Computed values

crystal & system & theory & remark & quadrupole coupling eQVzz/h of ⁷⁵As [MHz] & net spin on the atom (in its Voronoi cell) [electrons] \\
\hline
gallium arsenide (GaAs) & O-Si pair (O$_{As}$–Si$_{Ga}$), charge +1, spin 1/2, about C1 symmetry, nucleus: As with 4 Ga at 2.44 to 2.45 Å, 2.45 Å from the atom with the most spin & DD-PBE0 on HSE06 geometries & this charge is never the stable one & 22.4 & 0.064 \\